Computed values

Q: What does r²SCAN with HSE06 band edges give for the N_O defect in TaSmNaKO₅ (P4/nmm) (Wyckoff position 2c at (0.25, 0.25, 0.96), growth conditions giving the defect its lowest formation energy)?
A: The energy of formation for net charge +3 with the electron chemical potential at the VBM is -0.23 eV, the energy of formation for net charge +2 with the electron chemical potential at the VBM is -0.81 eV, the energy of formation for net charge 0 with the electron chemical potential at the VBM is 2.23 eV and the energy of formation for net charge -1 with the electron chemical potential at the VBM is 4.10 eV.

Q: What does r²SCAN+rVV10 give for the (001) face of ordered Bi₂Te₂.₅Se₀.₅ (C2/m) (outermost layer a half-occupied layer of Te, subsurface Te and Bi)?
A: The surface relaxation Δz of the outer Te atoms (relative to the slab center, outward positive) is 0.10 Å.